First-principles data

## wurtzite GaN, manganese–sulfur complex (MnGa–SN), charge 0, spin 5/2, about Cs symmetry, nucleus: Ga with 3 N at 1.91 to 1.92 Å and 1 S at 2.23 Å, 3.72 Å from the atom with the most spin, mean of 2 alike
r²SCAN on HSE06 geometries results
remark: the isotropic part lacks core polarization; in a test radical the isotropic part was over 25% off the all-electron value
⁶⁹Ga isotropic hyperfine coupling: 4.58 MHz
dipolar hyperfine coupling T(⁶⁹Ga) (A∥ = A_iso + 2T): 0.51 MHz